[transition-state theory on ωB97M-V//r²SCAN+rVV10] hydroxylated monoclinic HfO2(-111) slab with a terminal OH density of 2.3 nm⁻² and a bridging OH density of 2.3 nm⁻², reaction Ru(tmm)(CO)3 → Ru(tmm)(CO)2* + CO (Ru(tmm)(CO)3 = tricarbonyl(trimethylenemethane)ruthenium) at a full inhibitor layer of (dimethylamino)trimethylsilane (bound by SiMe3(NMe2) + H* → SiC3H9* + C2H7N; 3.1 per nm²), less one molecule per cell,, supercell area 1.31 nm², p_gas = 10 Pa (remark: not checked against measurements; the reference layer relaxed to a lower form; with estimated vibrations): log10 k_fwd (k_fwd in s⁻¹, adsorbed reactant) at 250 °C = -10.0
[rev-vdW-DF2//r²SCAN+rVV10] clean (100)-oriented TiN surface, reaction SiMe2(C2H4CF3)(NMe2) → C7H15F3NSi* + H* (by C-H scission, with the H going to the surface's N; SiMe2(C2H4CF3)(NMe2) = (dimethylamino)dimethyl(3,3,3-trifluoropropyl)silane), cell footprint 1.16 nm² (remark: r2SCAN+rVV10 missed its lab check on barriers; crowded by its periodic images): activation barrier relative to the adsorbed state = 1.10 eV, ΔE‡ relative to the separated reactants = 0.00 eV
[optB88-vdW//r²SCAN+rVV10] clean (110) surface of tungsten, reaction HfCp(NMe2)3 → C11H22HfN3* + H* (by C-H scission; HfCp(NMe2)3 = (cyclopentadienyl)tris(dimethylamido)hafnium) at a full inhibitor layer of butanethiol (bound by BuSH → C4H9S* + ½ H2; 6.1 per nm²), cell footprint 1.48 nm² (remark: not checked against measurements; from a constrained structure, not a true saddle): ΔE‡ relative to the separated reactants = 8.10 eV, activation barrier relative to the adsorbed state = 8.83 eV, transition-state energy difference between the inhibited and uninhibited surfaces (inhibited − uninhibited, each at its best site) = 10.62 eV
[transition-state theory on optB88-vdW//r²SCAN+rVV10] clean (111) surface of copper, reaction Mo(PhEt)2 → C16H19Mo* + H* (by C-H scission; Mo(PhEt)2 = bis(ethylbenzene)molybdenum), supercell area 1.48 nm², p_gas = 10 Pa (remark: r2SCAN+rVV10 missed its lab check on sticking probabilities; a structure isn't fully relaxed; the path was followed in a higher electronic state; the saddle may be that of another motion; with estimated vibrations): log10 of the probability of reaction per gas-surface collision at 250 °C = -5.0
[HSE06-D3(BJ)//r²SCAN+rVV10] SiOCH, modeled as methylated amorphous SiO2 with 2.8 Si-CH3 and 1.4 OH per nm², dicobalt hexacarbonyl tert-butylacetylene adsorbed, cell footprint 1.45 nm² (remark: not checked against measurements; one patch of a glass that a learned potential made; the slab may have a lower form): adsorption energy for molecular (undissociated) adsorption, negative if favorable = -0.85 eV
[r²SCAN+rVV10] clean (0001) surface of ruthenium, H2 adsorbed on a full inhibitor layer of butyltrihydroxysilane (bound by Si(nBu)(OH)3 → SiC4H11O3* + ½ H2; 5.1 per nm²), cell footprint 1.57 nm² (remark: this method missed its lab check on layers' densities and losses): adsorption energy for molecular (undissociated) adsorption, negative if favorable = -0.30 eV